Computed values

ZrPdAuZn in F-43m by AM05 -> ΔHf -0.56 eV per atom
YZnSi in I41md by PBEsol -> ΔHf -0.69 eV per atom
LaGe2NbO8 in I-4 by r2SCAN -> ΔHf -2.47 eV per atom
CaAgI5Br in P1 by PET-OMAD-S (machine-learned potential) -> ΔHf -0.81 eV per atom
Pb4Cd2Se5Te in P-3m1 by r2SCAN -> ΔHf -0.63 eV per atom
GaGeP in P3m1 by PBEsol -> ΔHf -0.24 eV per atom
Au2CdSiTe4 in I-42m by N12 -> ΔHf -0.08 eV per atom
CsLiI2 in Immm by r2SCAN -> ΔHf -1.71 eV per atom